| Formula | Space group | Case | Functional | Result |
|---|---|---|---|---|
| Zn2SnSiAs4(100) surface | I-42m | 5.7 Å thick film | HISS | calculated band gap 0.97 eV |
| BaZnCr2O8 | R-3 | neutral Zn_Cr, supercell of 36 atoms | DD-r2SCANH | calculated widest gap near the Fermi level 4.288 eV; calculated gap between filled and empty levels 4.288 eV; net spin moment of the cell 4 μB; largest spin moment on one atom 0.967 μB |
| Al4NPAs2 | Pmm2 | - | revTPSS | calculated band gap 0.00 eV |
| SrIn2SnO6 | R3 | Ba_Sr, 1 out of 4 | GGA-PBEsol | substitution energy 0.55 eV |